Crystal & Symmetry & Case & measured & Theory & Remark & Result \\
\hline
Co$_2$O & Pnnm & - & - & GGA-PBEsol & - & v$_L$ (polycrystal) 5.727 km s⁻¹; transverse wave speed c$_T$ in a polycrystalline solid 2.379 km s⁻¹; elastic-constant Debye temperature T$_D$ 374.9 K \\
MoTlOCl4 & C2 & - & - & r2SCAN+rVV10 & - & min. O–1NN distance 1.696 Å; maximum first-shell O–neighbour separation r$_{max}$ 1.696 Å \\
KZnCoH$_6$ & P312 & at 20 GPa & - & r²SCAN & doubtful: the gap is so narrow that the bands may be inverted & electron band mass 1.26 mₑ \\
Ca5MgSe6 & P-62m & - & - & SG4 & - & mean atomic volume 30.0 Å3/atom \\
LiTcO$_4$ (lithium pertechnetate) & Cmcm & - & - & HSE & - & mean atomic volume 13.7 Å3/atom \\
CuScTe2 & I-42d & - & - & r²SCAN & - & mean atomic volume 30.4 Å3/atom \\
triclinic rubrene (C$_{42}$H$_{28}$) & - & - & - & r2SCAN+D3(BJ) & doubtful: the cell isn't fully relaxed & electron band mass 4.70 mₑ \\
KGaSnS$_4$ & I-4 & - & KGaSnS4 (cubic, Pa-3): band gap = 2.1 eV & HSE & - & calculated band gap 3.62 eV \\
MgY$_2$GaO & P4/mmm & - & - & MACE-MPA-0 (machine-learned potential) & - & elastic tensor component C$_{44}$ 61.19 GPa; Poisson's ratio ν$_H$ in the Hill approximation 0.242; v$_L$ (polycrystal) 5.515 km s⁻¹; transverse wave speed c$_T$ in a polycrystalline solid 3.216 km s⁻¹; elastic-constant Debye temperature T$_D$ 396.8 K \\
LiNbIrAl & P-42m & -1.6% biaxial strain in the (100) plane & - & GGA-PBEsol & - & mean atomic volume 14.3 Å3/atom \\
Rb$_2$TiClBr$_5$ & I4mm & on the lattice of Rb2ZrClBr5 & - & HSE & - & mean nearest-neighbour distance 2.762 Å; ⟨d$_{NN}$⟩ (Ti site, 6-fold coordination) 2.483 Å \\
In$_4$Hf$_2$GeO$_{12}$ & P1 & - & - & r²SCAN & - & volumetric mass density 7.915 g/cc; mean nearest-neighbour distance 2.007 Å; unit-cell edge length a 6.055 Å; lattice parameter b 6.166 Å; cell parameter along the c axis 6.318 Å; ⟨d$_{NN}$⟩ (Ge site, 6-fold coordination) 2.034 Å \\